Computed values

Experiment gives TiO2 (anatase, I41/amd) at ambient pressure a smallest direct gap of 3.5 eV. HSE06 gives baddeleyite-type TiO2 (space group #14) (7.5 GPa) a computed smallest direct gap of 3.743 eV. HSE06+D3(BJ) gives cubic perovskite AlBiO3 (space group #221) (2.5 GPa) a computed smallest direct gap of 2.954 eV. PBE predicts that the Au-Hg-Pb compound AuHgPb8 (space group #21) (biaxial ε∥ = -3%, (010) plane) (remark: doubtful) has a total density of states (TDOS) at EF of 0.407 states/eV per atom and a strain energy per atom of 7.583 meV/atom. r²SCAN+D3(BJ) gives MgSn5O6 (space group Cm) a me* of 0.33 m_e.